Compound  System  Theory  Remark  Result
gallium- and gadolinium-codoped wurtzite AlN, with 16.7% and 16.7% of cation sites occupied, respectively  unstressed, disorder represented by a single Al32Ga8Gd8N48 quasirandom cell  r²SCAN+rVV10  -  mean Bader charge of Al 2.49 e; mean Bader charge of Ga 1.62 e; mean Bader charge of Gd 1.87 e; mean Bader charge of N -2.24 e
layered hexagonal (held flat) AlN with In on 16.7% of the cation sites  clamped to the wurtzite phase's (0001) plane at 0% biaxial strain, one quasi-random Al40In8N48 cell  r²SCAN+rVV10  -  mean Bader charge of Al 2.52 e; mean Bader charge of In 1.64 e; mean Bader charge of N -2.37 e
antipolar Pbca phase of Hf0.5Zr0.5O2 with Al substituted on 6.25% of the cation sites and 1.56% of the O sites vacant for charge compensation  epitaxially strained to the (111) plane of the polar phase at -1% biaxial strain, in its own lowest-energy orientation, single Hf15Zr15Al2O63 SQS  r²SCAN+rVV10  -  mean Bader charge of Al 2.59 e; mean Bader charge of Hf 2.73 e; mean Bader charge of Zr 2.68 e; mean Bader charge of O -1.37 e
calcium- and silicon-codoped wurtzite AlN, with 16.7% and 16.7% of cation sites occupied, respectively  (0001) film, -3% biaxial strain, one Al32Ca8Si8N48 SQS  r²SCAN+rVV10  -  mean Bader charge of Al 2.49 e; mean Bader charge of Ca 1.41 e; mean Bader charge of Si 3.15 e; mean Bader charge of N -2.42 e
layered hexagonal polymorph of AlN with its layers kept planar  lattice-matched in plane to wurtzite (0001), biaxially strained by -1%  r²SCAN+rVV10  -  mean Bader charge of Al 2.53 e; mean Bader charge of N -2.53 e
gallium-doped Al0.67Sc0.33N, hexagonal BN-like polymorph with planarity enforced, 8.33% cation-site doping  in-plane cell vectors of the wurtzite phase's (0001) plane scaled by +3% biaxial strain, one special quasi-random Al28Sc16Ga4N48 cell  r²SCAN+rVV10  -  mean Bader charge of Al 2.51 e; mean Bader charge of Sc 1.87 e; mean Bader charge of Ga 1.68 e; mean Bader charge of N -2.23 e
zinc and molybdenum co-doped AlN, hexagonal BN-like polymorph with planarity enforced, 12.5% and 4.17% of cation sites respectively  unstressed, disorder represented by a single Al40Zn6Mo2N48 quasirandom cell  r²SCAN+rVV10  -  mean Bader charge of Al 2.52 e; mean Bader charge of Zn 1.16 e; mean Bader charge of Mo 2.27 e; mean Bader charge of N -2.34 e
rock salt AlN with Cr on 16.7% of the cation sites  stress-free, one quasi-random Al40Cr8N48 cell  r²SCAN+rVV10  an electronic state is unsure  mean Bader charge of Al 2.54 e; mean Bader charge of Cr 1.63 e; mean Bader charge of N -2.39 e
gadolinium-doped AlN, hexagonal BN-like polymorph with planarity enforced, 16.7% cation-site doping  in-plane cell vectors of the wurtzite phase's (0001) plane scaled by -2% biaxial strain, one special quasi-random Al40Gd8N48 cell  r²SCAN+rVV10  -  mean Bader charge of Al 2.49 e; mean Bader charge of Gd 1.88 e; mean Bader charge of N -2.39 e
wurtzite Al0.67Sc0.33N doped with 8.33% La on the cation sites  (0001) film, 0% biaxial strain, one Al28Sc16La4N48 SQS  r²SCAN+rVV10  -  mean Bader charge of Al 2.48 e; mean Bader charge of Sc 1.88 e; mean Bader charge of La 1.79 e; mean Bader charge of N -2.22 e
indium- and lutetium-codoped wurtzite AlN, with 4.17% and 4.17% of cation sites occupied, respectively  unstressed, disorder represented by a single Al44In2Lu2N48 quasirandom cell  r²SCAN+rVV10  -  mean Bader charge of Al 2.50 e; mean Bader charge of In 1.54 e; mean Bader charge of Lu 1.94 e; mean Bader charge of N -2.43 e
wurtzite Al0.75Sc0.25N with C on 4.17% of the anion sites and O on 4.17% of the anion sites  stress-free, one quasi-random Al36Sc12C2N44O2 cell  r²SCAN+rVV10  -  mean Bader charge of Al 2.49 e; mean Bader charge of Sc 1.89 e; mean Bader charge of N -2.36 e; mean Bader charge of O -1.63 e; mean Bader charge of C -2.72 e
Al/Y co-doped Hf0.5Zr0.5O2 (3.12/3.12 cat.%, antipolar o-phase, Pbca) with 1.56% of its O sites vacant for charge balance  unstressed, disorder represented by a single Hf15Zr15AlYO63 quasirandom cell  r²SCAN+rVV10  -  mean Bader charge of Al 2.59 e; mean Bader charge of Hf 2.73 e; mean Bader charge of Zr 2.68 e; mean Bader charge of Y 2.25 e; mean Bader charge of O -1.36 e
calcium and vanadium co-doped AlN, hexagonal BN-like polymorph with planarity enforced, 8.33% and 4.17% of cation sites respectively  unstressed, disorder represented by a single Al42Ca4V2N48 quasirandom cell  r²SCAN+rVV10  -  mean Bader charge of Al 2.52 e; mean Bader charge of Ca 1.39 e; mean Bader charge of V 2.00 e; mean Bader charge of N -2.40 e
yttrium-doped AlN, hexagonal BN-like polymorph with planarity enforced, 4.17% cation-site doping  unstressed, disorder represented by a single Al46Y2N48 quasirandom cell  r²SCAN+rVV10  -  mean Bader charge of Al 2.52 e; mean Bader charge of Y 1.95 e; mean Bader charge of N -2.50 e
zinc blende AlN with Lu on 25% of the cation sites  stress-free, one quasi-random Al36Lu12N48 cell  r²SCAN+rVV10  -  mean Bader charge of Al 2.48 e; mean Bader charge of Lu 1.90 e; mean Bader charge of N -2.34 e
zinc- and titanium-codoped wurtzite AlN, with 8.33% and 8.33% of cation sites occupied, respectively  (0001) film, +2% biaxial strain, one Al40Zn4Ti4N48 SQS  r²SCAN+rVV10  -  mean Bader charge of Al 2.50 e; mean Bader charge of Zn 1.10 e; mean Bader charge of Ti 2.05 e; mean Bader charge of N -2.34 e
wurtzite Al0.75Sc0.25N doped with 8.33% B on the cation sites  (0001) film, +1% biaxial strain, one Al32Sc12B4N48 SQS  r²SCAN+rVV10  -  mean Bader charge of Al 2.49 e; mean Bader charge of B 2.25 e; mean Bader charge of Sc 1.89 e; mean Bader charge of N -2.32 e
wurtzite AlN with Zn on 6.25% of the cation sites and W on 2.08% of the cation sites  stress-free, one quasi-random Al44Zn3WN48 cell  r²SCAN+rVV10  -  mean Bader charge of Al 2.50 e; mean Bader charge of Zn 1.10 e; mean Bader charge of W 2.51 e; mean Bader charge of N -2.41 e
Be/Hf co-doped rocksalt AlN with 4.17% Be and 4.17% Hf on the cation sites  unstressed, disorder represented by a single Al44Be2Hf2N48 quasirandom cell  r²SCAN+rVV10  -  mean Bader charge of Al 2.54 e; mean Bader charge of Hf 2.42 e; mean Bader charge of Be 1.75 e; mean Bader charge of N -2.50 e
calcium- and silicon-codoped wurtzite AlN, with 12.5% and 12.5% of cation sites occupied, respectively  unstressed, disorder represented by a single Al36Ca6Si6N48 quasirandom cell  r²SCAN+rVV10  -  mean Bader charge of Al 2.49 e; mean Bader charge of Si 3.13 e; mean Bader charge of Ca 1.42 e; mean Bader charge of N -2.44 e
monoclinic (P21/c) Hf0.5Zr0.5O2 with Al on 3.12% of the cation sites, Ga on 3.12% of the cation sites and compensating vacancies on 1.56% of the O sites  stress-free, one quasi-random Hf15Zr15AlGaO63 cell  r²SCAN+rVV10  -  mean Bader charge of Al 2.60 e; mean Bader charge of Hf 2.72 e; mean Bader charge of Zr 2.68 e; mean Bader charge of Ga 1.97 e; mean Bader charge of O -1.36 e
zinc blende AlN doped with 25% Sb on the cation sites  unstressed, disorder represented by a single Al36Sb12N48 quasirandom cell  r²SCAN+rVV10  -  mean Bader charge of Al 2.49 e; mean Bader charge of Sb 1.45 e; mean Bader charge of N -2.23 e
wurtzite AlN doped with 16.7% La on the cation sites  (0001) film, +1% biaxial strain, one Al40La8N48 SQS  r²SCAN+rVV10  -  mean Bader charge of Al 2.48 e; mean Bader charge of La 1.82 e; mean Bader charge of N -2.37 e
Al0.83Sc0.17N in the zinc blende structure with compensating vacancy concentrations of 4.17% on the cation sublattice and 4.17% on the nitrogen sublattice  unstressed, disorder represented by a single Al38Sc8N46 quasirandom cell  r²SCAN+rVV10  -  mean Bader charge of Al 2.48 e; mean Bader charge of Sc 1.88 e; mean Bader charge of N -2.38 e
a random wurtzite Al0.833In0.167N alloy  -  r²SCAN  -  mean Bader charge of Al 2.50 e; mean Bader charge of In 1.56 e; mean Bader charge of N -2.34 e
Si-doped wurtzite Al0.75Sc0.25N with Si on 6.25% of cation sites and charge-compensating vacancies on 2.08% of cation sites  (0001) film, -2% biaxial strain, one Al32Sc12Si3N48 SQS  r²SCAN+rVV10  -  mean Bader charge of Al 2.50 e; mean Bader charge of Sc 1.88 e; mean Bader charge of Si 3.14 e; mean Bader charge of N -2.33 e
Zr-doped wurtzite AlN with Zr on 6.25% of cation sites and charge-compensating vacancies on 2.08% of cation sites  (0001) film, -2% biaxial strain, one Al44Zr3N48 SQS  r²SCAN+rVV10  -  mean Bader charge of Al 2.50 e; mean Bader charge of Zr 2.29 e; mean Bader charge of N -2.44 e
zinc blende Al0.67Sc0.33N with Zn on 12.5% of the cation sites and compensating vacancies on 4.17% of the N sites  stress-free, one quasi-random Al26Sc16Zn6N46 cell  r²SCAN+rVV10  -  mean Bader charge of Al 2.48 e; mean Bader charge of Sc 1.86 e; mean Bader charge of Zn 0.94 e; mean Bader charge of N -2.17 e
wurtzite AlN doped with 33.3% La on the cation sites  (0001) film, +2% biaxial strain, one Al32La16N48 SQS  r²SCAN+rVV10  -  mean Bader charge of Al 2.46 e; mean Bader charge of La 1.80 e; mean Bader charge of N -2.25 e
boron-doped AlN, hexagonal BN-like polymorph with planarity enforced, 16.7% cation-site doping  in-plane cell vectors of the wurtzite phase's (0001) plane scaled by -1% biaxial strain, one special quasi-random Al40B8N48 cell  r²SCAN+rVV10  -  mean Bader charge of Al 2.51 e; mean Bader charge of B 2.29 e; mean Bader charge of N -2.48 e
Zr-doped wurtzite Al0.75Sc0.25N with Zr on 6.25% of cation sites and charge-compensating vacancies on 2.08% of cation sites  unstressed, disorder represented by a single Al32Sc12Zr3N48 quasirandom cell  r²SCAN+rVV10  -  mean Bader charge of Al 2.50 e; mean Bader charge of Sc 1.89 e; mean Bader charge of Zr 2.32 e; mean Bader charge of N -2.28 e